Computed values

TPSS gives Ga2Al3As5 (R3m) (remark: doubtful: it includes the strain energy of another functional's geometry) an E_form of -0.4 eV per atom.

SevenNet-0 (machine-learned potential) predicts that RbKTe (P4/nmm) has an E_form of -1.0 eV per atom.

GGA-PBEsol gives NaCa2PO (P4/mmm) an E_form of -1.7 eV per atom.

HSE predicts that Cu3AsTe4 (I-42m) has an E_form of -0.1 eV per atom.